With LAK, we obtain for NiPdPtSi in Pmc2_1, no. 26 (remark: doubtful: it includes the strain energy of another functional's geometry) a formation energy of -0.2 eV per atom.
Calculations on Al2GaO6Sc in R3, no. 146 with PBEsol yield a formation energy of -2.9 eV per atom.
With PBEsol, we obtain for AlGaN2 in P3m1, no. 156 (P3m1 configuration, 17% heteroatomic pairs) a formation energy of -1.0 eV per atom.
Calculations on LaLuO3 in P6_3/mmc, no. 194 with PBEsol yield a formation energy of -3.6 eV per atom.
With LDA, we obtain for InB2N2P in P3m1 (remark: doubtful: it includes the strain energy of another functional's geometry) a formation energy of -0.6 eV per atom.
With vdW-DF-C09, we obtain for In2GaAlO6 in P-6m2 a formation energy of -2.3 eV per atom.
Calculations on Li2O6SZr in R3, no. 146 with LDA (remark: doubtful: it includes the strain energy of another functional's geometry) yield a formation energy of -2.3 eV per atom.
With PET-OMAD-S (machine-learned potential), we obtain for AlBNSb in R3m a formation energy of -0.3 eV per atom.
Calculations on GeN2Zn in P-6m2, no. 187 with PET-OMAD-S (machine-learned potential) (remark: doubtful: it includes the strain energy of another functional's geometry) yield a formation energy of 0.6 eV per atom.
With r²SCAN+rVV10, we obtain for MoRuSi in P-62m, no. 189 (remark: doubtful: it includes the strain energy of another functional's geometry) a formation energy of -0.3 eV per atom.
Calculations on D022 TiAl3 in I4/mmm with PBE yield a formation energy of -0.4 eV per atom. When it is measured, the formation enthalpy is -35 kcal/mol (298 K).
With PBE+D3, we obtain for Al2B2N3Sb in P3m1 (remark: doubtful: it includes the strain energy of another functional's geometry) a formation energy of -0.1 eV per atom.
With r2SCAN, we obtain for CO4Si in P6_3mc, no. 186 (remark: doubtful: it includes the strain energy of another functional's geometry) a formation energy of -1.8 eV per atom.
With PET-OMat-S (machine-learned potential), we obtain for Mn3Ru3Sn2 in P4mm, no. 99 a formation energy of 0.1 eV per atom.
With SevenNet-0 (machine-learned potential), we obtain for BiO6ScSr2 in Imm2, no. 44 a formation energy of -2.4 eV per atom.
Calculations on Ni4RuSi10 in Immm, no. 71 with PBE yield a formation energy of -0.4 eV per atom.
With PBEsol, we obtain for In6P5Sb in Cm a formation energy of -0.2 eV per atom.
Calculations on Hf3P8Si3 in C2, no. 5 with PBEsol yield a formation energy of -0.4 eV per atom.
With SevenNet-l3i5+D3(BJ) (machine-learned potential), we obtain for GeO4Si in P2, no. 3 a formation energy of -2.2 eV per atom.
Calculations on Ag3Co2Cu11 in P3m1, no. 156 with vdW-DF (remark: doubtful: it includes the strain energy of another functional's geometry) yield a formation energy of 0.3 eV per atom.
With SevenNet-l3i5 (machine-learned potential), we obtain for La4N2Te3 in Pnnm, no. 58 a formation energy of -1.6 eV per atom.
With revPBE, we obtain for Ba2TiSnO6 in P4/mmm (remark: doubtful: it includes the strain energy of another functional's geometry) a formation energy of -2.4 eV per atom.
With vdW-DF-C09, we obtain for KNa2AuO2 in Imm2 a formation energy of -0.9 eV per atom.
Calculations on CoGePdSi in Pm, no. 6 with r2SCAN yield a formation energy of -0.4 eV per atom.
Calculations on CdPbS2 in Cm, no. 8 with LDA yield a formation energy of -0.7 eV per atom.
Calculations on Br3ClRb4 in Im-3m, no. 229 with MACE-MPA-0 (machine-learned potential) yield a formation energy of -1.9 eV per atom.
With PBE+U, we obtain for Sr2Cr2SiO7 in P21 a formation energy of -2.9 eV per atom.
With PBEsol, we obtain for SiWZr in Ima2, no. 46 a formation energy of -0.5 eV per atom.
With PBE, we obtain for C6Fe19Lu5 in P6/mmm, no. 191 a formation energy of -0.1 eV per atom.
Calculations on Co3NiSi4 in R3, no. 146 with PBEsol yield a formation energy of -0.7 eV per atom.
Calculations on LiAgTa2O6 in R3 with WC (remark: doubtful: it includes the strain energy of another functional's geometry) yield a formation energy of -2.4 eV per atom.
Calculations on CdGe2NiO4 in Cm, no. 8 with rev-vdW-DF2 yield a formation energy of -1.1 eV per atom.